Sr₃Au₄Zn₂In₂ [P3̄m1] | r²SCAN (remark: metallic, and in good metals electrons carry most of the heat) | Pugh's ratio B/G: 3.38 | longitudinal wave speed c_L: 2.90 km s⁻¹ | shear wave velocity: 1.34 km s⁻¹ | average acoustic velocity: 1.51 km s⁻¹ | Debye temperature: 152 K | theoretical minimum κ_L: 0.35 W/(m K)
Mg₇Rh₂In₂ [Immm] | r²SCAN (remark: metallic, and in good metals electrons carry most of the heat) | Pugh's ratio B/G: 2.32 | longitudinal wave speed c_L: 4.51 km s⁻¹ | shear wave velocity: 2.36 km s⁻¹ | average acoustic velocity: 2.64 km s⁻¹ | Debye temperature: 291 K | theoretical minimum κ_L: 0.70 W/(m K)
Ba₃SrNb₂O₉ [P3̄m1] | r²SCAN | Pugh's ratio B/G: 1.74 | longitudinal wave speed c_L: 5.42 km s⁻¹ | shear wave velocity: 3.09 km s⁻¹ | average acoustic velocity: 3.43 km s⁻¹ | Debye temperature: 408 K | theoretical minimum κ_L: 1.0 W/(m K)
MgSe₂ [Pnnm] | r²SCAN | Pugh's ratio B/G: 1.93 | longitudinal wave speed c_L: 4.56 km s⁻¹ | shear wave velocity: 2.52 km s⁻¹ | average acoustic velocity: 2.81 km s⁻¹ | Debye temperature: 293 K | theoretical minimum κ_L: 0.66 W/(m K)